Calculated properties

vdW-DF-C09 run on AgCuMgGeO4 (space group No. 82) finished: E_form = -1.40 eV atom⁻¹
SCAN0 run on Bi2Si3O9 (space group P63/m), Gd substituting for Bi, 1 in 4 finished: calculated maximum gap around the Fermi energy = 5.965 eV, calculated E_LUMO − E_HOMO = 5.965 eV, cell spin magnetic moment = 7 μ_B, highest spin moment of any atom = 6.861 μ_B
HISS run on IrMnCaGe2 (space group No. 119), (100) face, film 8.0 angstroms in thickness finished: density of states N(E) averaged over approximately EF ± 0.2 eV = 0.341 states/eV per atom, spin polarization around the Fermi energy = 29.50 %, highest spin moment of any atom = 4.170 μ_B
DFT-r2SCAN run on ZnHgS2 (space group No. 160), neutral Zn-on-Hg antisite defect, 28-atom simulation cell, with respect to the elemental phases finished: defect formation energy = -1.69 eV
DFT-HSE06 run on SbAs3N4O4 (space group No. 1) finished: conduction-band effective mass = 0.51 m₀
DFT-r2SCAN run on RbBrF2 (space group No. 194), Te dopant on a Br site, 1 of 8 replaced finished: cell spin magnetic moment = 1.001 μ_B
SevenNet-0 (machine-learned potential) run on NbLu3O7 (space group No. 63) finished: incompressibility = 146 GPa
DFT-r2SCAN run on SnZnPSb (space group No. 9), (010) face, film 8.4 angstroms in thickness finished: calculated bandgap energy = 0.63 eV
DFT-HSE06 run on FeNb2Ta3 (space group No. 65), neutral vacant Ta site (next to 2 Fe, 6 Nb and 6 Ta), calculated in a cell of 24 atoms finished: density of states N(E) averaged over approximately EF ± 0.4 eV = 0.874 states/eV per atom, spin polarization around the Fermi energy = 4.33 %, cell spin magnetic moment = 6.617 μ_B, highest spin moment of any atom = 3.042 μ_B
v2-sregTM run on Al2Co3Mo (space group No. 123) finished: density of states N(E) averaged over approximately EF ± 0.2 eV = 0.449 states/eV per atom
rev-vdW-DF2 run on SnPdPt6 (space group No. 123), neutral vacant Pd site, 32-atom simulation cell, with respect to the elemental phases (remark: doubtful: it includes the strain energy of another functional's geometry) finished: defect formation energy = 0.82 eV
TM run on TaHfK2O6 (space group No. 225), Ca dopant on a K site, 1 of 8 replaced (remark: doubtful: it includes the strain energy of another functional's geometry) finished: ΔE_sub = -4.01 eV